zinc-blende GaAs (F4̄3m), tellurium atom occupying an arsenic lattice site adjacent to a beryllium atom occupying a gallium lattice site (Te_As–Be_Ga), in its lowest form at each charge
functional: HSE06
lowest eigenvalue of the elastic dipole tensor in charge state 0 (positive for lattice expansion): -0.6 eV
median of the three elastic dipole tensor eigenvalues for the defect with charge 0 (positive when the crystal tends to expand): -0.6 eV
maximum eigenvalue of the elastic dipole tensor P_ij for q = 0 (positive = expansive): -0.3 eV

amorphous 2:1:3 indium-gallium-zinc oxide, Zn atom (with a share of the trapped electrons; neighbours O at 2.01, 2.05 and 2.09 Å; nearest metal In at 2.77 Å; 3.52 Å from the defect) at interstitial H (charge -1; as a hydroxyl; nearest metals Zn at 2.5 Å, In at 2.5 Å, Zn at 2.5 Å, Zn at 2.6 Å and In at 2.7 Å)
functional: r2SCAN
remark: a learned potential made the glass; it may ionize in a larger cell; metals trap two of the electrons, and in HSE06 such forms are almost never as stable as charge +1
s-electron gain inside the atomic sphere vs. the same atom with no defect: 0.06

oxygen vacancy near the interface of germanium (001) with SiO₂, 0.4 Å into the Ge from interface 2, at a site bonded to 2 Ge
functional: HSE06
remark: one site in one model; a metastable level; this method missed its lab check
vertical transition level relative to the Ge valence band maximum, q = -1 → -2: 0.86 eV
E_relax after vertical transition (-1 → -2): 0.39 eV
vertical transition level relative to the Ge valence band maximum, q = -2 → -1: 0.14 eV
E_relax after vertical transition (-2 → -1): 0.32 eV
ΔQ (-1/-2): 4.5 amu^½ Å

YAG (Y3Al5O12) (Ia-3d), Nb on Al's site, on the 16a site with 6 O neighbours at a mean 1.92 Å
functional: r2SCAN
d_NN(Nb–O) at q = +1: 2.00 Å
Nb dopant offset from the lattice site at q = +1: 0.00 Å
d_NN(Nb–O) at q = 0: 2.10 Å
Nb dopant offset from the lattice site at q = 0: 0.00 Å
d_NN(Nb–O) at q = -1: 2.16 Å
Nb dopant offset from the lattice site at q = -1: 0.15 Å

otherwise H-covered Si(001)-2×1, with its top layer of Ge, reaction B(C2H5)2* → BH(C2H5)* + C2H4(g) (β-hydride elimination; the group's β H atom goes to the B atom that bore the alkyl) at the two atoms of one dimer (Ge-B(C2H5)2 and Ge-H), 2.36 nm² cell
functional: rev-vdW-DF2//r2SCAN+rVV10
remark: not checked against measurements; no saddle was found
barrier height ΔE‡: 1.60 eV

SrTiO₃ in the perovskite structure with 2 Ba and 2 Zr substituting for Sr and Ti, respectively, per 8 f.u., one quasi-random cell, stress-free, space group Cc
functional: HSE06 on r2SCAN+rVV10 geometries
remark: not checked against measurements
calculated electronic band gap: 3.91 eV

carbon adatom on tantalum (100)
functional: r2SCAN+rVV10
remark: not checked against measurements
energy of adsorption from the free atom (negative for stable adsorption): -9.578 eV

HF(ads) → F(ads) + H(ads) on Al₃Ta(110) (Al termination) with 17.2 F nm⁻² preadsorbed, 1.4 nm² cell
functional: harmonic transition-state theory on optB88-vdW//rev-vdW-DF2
remark: the same calculation in rev-vdW-DF2 missed its lab check on clean surfaces' barriers; the layer has a lower arrangement that the search missed; the surface itself rearranges; counts from the reactant's rearranged layer; the top may be too high, as its layer is in a higher form than the reactant's; may include a further rebuilding of the surface; the layer is metastable
log10(reaction probability per collision from the gas) at 300 °C, site blocking by the layer ignored: -7.6

cubic Sc₂O₃, hydrogen interstitial adjacent to an oxygen vacancy defect (Hᵢ–Vac_O), charge -1
functional: r2SCAN
remark: leaves out electrons in basins with no nucleus
atoms-in-molecules (AIM) charge of one scandium atom 3.0 Å from the defect's center: 1.65 e
atoms-in-molecules (AIM) charge of one oxygen atom 3.0 Å from the defect's center: -1.40 e
q_Bader(Sc) averaged over 2 atoms 3.1 Å from the defect center: 2.07 e
q_Bader(O) averaged over 2 atoms 3.6 Å from the defect center: -1.39 e
atoms-in-molecules (AIM) charge of one scandium atom 4.6 Å from the defect's center: 2.07 e
atoms-in-molecules (AIM) charge of one scandium atom 4.8 Å from the defect's center: 2.07 e

O vacancy near the interface of SiO₂ on polar Al₀.₂₅Ga₀.₇₅N surfaces, 2.6 Å into the amorphous SiO2 from interface 1, the metal face, (0001), of Al0.25Ga0.75N against SiO2, at a site bonded to 2 Si
functional: HSE06
remark: one site in one model; shallow levels aren't counted
equilibrium charge state with E_F = E_VBM of Al₀.₂₅Ga₀.₇₅N: 2 e
favored charge state under n-type-limit conditions, E_F = E_C of Al₀.₂₅Ga₀.₇₅N: 0.00 e

BN (F-43m), Cu on B's site, net spin 1 μB at charge -1 and 0 μB at charge -2
functional: DD-r2SCAN
remark: such values missed their lab check
PL band width W(0 K) for electron capture by the -1 state: 0.57 eV
full width at half maximum of the emission band at 0 K for hole capture at charge -2: 0.57 eV

clean AlN(101̄0), ordered monolayer of the carboxylic acid C9H18O2 (R-COOH → RCOO* + H*, R = octyl, H* on a surface anion), 2.59 molecules per nm², 2 per cell
functional: rev-vdW-DF2
remark: not checked against measurements
SAM formation energy per molecule vs the unfunctionalized surface and gas-phase precursor (negative if exothermic): -5.06 eV
monolayer formation energy per unit area from the uncoated surface and the gas (negative if favourable): -13.1 eV/nm²

F-43m BP containing 6.7×10²⁰ cm⁻³ of Se_P defects (1.56% of P sites), periodic array of neutral dopants, at the undoped r2SCAN lattice, no spin-orbit coupling
functional: r2SCAN
remark: not checked against measurements
doping-induced valence band edge shift (aligned at the host cores): -0.035 eV
band-unfolding weight of the VBM state: 99 %
VBM weight on Se: 0.6 %
CBM shift upon doping, with host-core alignment: -0.054 eV
band-unfolding weight of the CBM state: 98 %
CBM weight on Se: 2.2 %

Zn-Hf co-doped wurtzite Al₀.₇₅Sc₀.₂₅N with 8.33% Zn and 8.33% Hf on the cation sites, stress-free, one quasi-random Al28Sc12Hf4Zn4N48 cell, uniform polarization reversal through the layered hexagonal structure
functional: LDA
remark: not checked against measurements
energy barrier for polarization reversal: 43.7 meV per formula unit
energy difference between the reversed and initial states at fixed dopant positions: 5.0 meV per formula unit
spontaneous polarization P_s (half the switched charge along c): 106.6 μC/cm²

AlAs (F-43m), Mn on Al's site at the Al core of the 90° Shockley partial, Burgers vector 1/6⟨112⟩, line along ⟨110⟩, glide plane (111), core structure: glide set, with the double-period reconstruction, one defect per 16.1 Å of line
functional: HSE06 on r2SCAN geometries
remark: not checked against measurements; includes the potential of a charged line, which depends on the cell
core-site defect level (+1/-1) above bulk E_v: 1.40 eV

the gas-phase protolysis Ru(C2H5)Cp(CO)2 + CH3OH → Ru(CH3O)Cp(CO)2 + C2H6
functional: ωB97M-V//ωB97X-D3(BJ)
Eckart tunneling coefficient of the highest-lying transition state at 100 °C: 4.8
Eckart tunneling coefficient of the highest-lying transition state at 200 °C: 2.4
Eckart tunneling coefficient of the highest-lying transition state at 300 °C: 1.8
Eckart tunneling coefficient of the highest-lying transition state at 400 °C: 1.5